Task: estimate the DFT-r2SCAN result for VRh (Cmmm).
Answer: states at the Fermi level 0.46 per eV per atom

Task: estimate the DFT-r2SCAN result for Y₈Ge₃Se₄S (R-3m).
Answer: colour CIELAB (L*) 63, colour CIELAB (a*) 2, colour CIELAB (b*) 1 and colour CIELAB (C*) 2

Q: What does DFT-r2SCAN give for VNiGa2 (P4/mmm)?
A: The interband ε2 (0.5 eV) is 28, the interband ε2 (0.75 eV) is 30, the interband ε2 (1 eV) is 39, the interband ε2 (1.25 eV) is 29, the interband ε2 (1.5 eV) is 26 and the interband ε2 (2 eV) is 20.

Q: What does DFT-r2SCAN give for TaRu₃Si₂ (P4/mmm)?
A: The elastic constant (C11) is 462 GPa, the elastic constant (C12) is 165 GPa, the elastic constant (C13) is 207 GPa, the elastic constant (C33) is 415 GPa, the elastic constant (C44) is 87.9 GPa and the elastic constant (C66) is 84.8 GPa.

Q: What does DFT-r2SCAN give for Ni₂CoSe₄ (Imma)?
A: The absorption of a small sphere in water (400 to 700 nm) is 19 μm²/μm³ and the absorption of a small sphere in water (700 to 1350 nm) is 5.6 μm²/μm³.

Q: What does DFT-r2SCAN give for FeIr5 (P2/m)?
A: The sizes of spin moments (with spin-orbit coupling, Fe) is 3.22 μB.

Task: estimate the DFT-r2SCAN result for PdPt₁₂Sn₃ (P4/mmm).
Answer: unscreened plasma energy of free electrons 3.15 eV, least unscreened plasma energy over polarisations 1.98 eV, lowest plasmon 23.10 eV, plasmonic quality −ε1/ε2 at 633 nm 0.07, sunlight absorbed by an opaque piece 38 % and daylight through a 10 nm film 16 %

Q: What does DFT-r2SCAN give for Pa₃WN₇ (C222₁)?
A: The electrons per atom (filled shells, N 2p) is 3.8 and the band centre from the valence band top (filled shells, N 2p) is -2.55 eV.